DFT results

According to MACE-MPA-0 (machine-learned potential), the (100) surface of BiYO2Te [I4mm] (7.8 Å film) has a specific surface energy of 0.64 J m⁻². According to PET-OMat-S (machine-learned potential), the (001) facet of Ta3Ge5Si [C2, no. 5] (20.1 Å slab) has a specific surface energy of 1.41 J m⁻².